Calculated properties

formula & symmetry & system & functional & remark & result & lab value \\
\hline
(0001)-oriented alpha-quartz silicon dioxide surface & P3121 & slab thickness = 12.7 Å & DFT-r2SCAN & - & electron affinity 4.34 eV & SiO2 (amorphous): electron affinity = 0.9 eV (298 K) \\
(0 1 0)-oriented monoclinic In2Ga2AlAs5 surface & Cm & slab thickness = 8.2 Å & SCAN & - & electron affinity 3.97 eV & - \\
MoGeSi & I4mm & - & optB88-vdW & - & theoretical band gap 0.00 eV & - \\
ZnSnO3 & C2/m & (001) surface, 12.0 Å film & optB86b-vdW+U & doubtful: it includes the strain energy of another functional's geometry & surface energy 0.92 J/m2 & - \\
(1 0 0)-oriented tetragonal InGa2Sb3 surface & I-4m2 & slab thickness = 6.6 Å & DFT-PBEsol & - & surface energy 0.54 J/m2 & - \\
orthorhombic GeAsSe & Pnna & - & r2SCAN+D3(BJ) & - & formation energy -0.21 eV/atom & - \\
Mo3CrN4 & P-6m2 & (11-20) surface, 4.2 Å film & DFT-PBEsol & doubtful & mean distance to the nearest neighbour 2.003 Å; distance between the film's outermost nuclei 2.729 Å; shortest distance between two atoms 1.882 Å & - \\
tetragonal barium tungsten oxide & - & - & DFT-PBE & - & formation energy -2.74 eV/atom & formation enthalpy = -402 kcal/mol (298 K) \\